First-principles data

tetragonal RbNiC2N2Cl in I4/mmm was studied in r2SCAN, where its theoretical largest energy gap near the Fermi level equals 1.802 eV and its theoretical highest occupied to lowest unoccupied eigenvalue gap equals 1.802 eV.

A neutral Al-on-In antisite (site 3 of 4) in In5Al3As8 in P222 (32-atom cell) was studied in HISS, where its theoretical largest energy gap near the Fermi level equals 1.620 eV and its theoretical highest occupied to lowest unoccupied eigenvalue gap equals 1.620 eV.

N substituting for O (site 4 of 4) in RbSO4F in P-1 (1 in 16) was studied in HSE06 (remark: doubtful), where its theoretical largest energy gap near the Fermi level equals 3.994 eV.

Within HSE06+D3(BJ), hexagonal ordered In0.25Ga0.75Se in P6_3mc is found to have a theoretical largest energy gap near the Fermi level of 1.557 eV and a theoretical highest occupied to lowest unoccupied eigenvalue gap of 1.557 eV.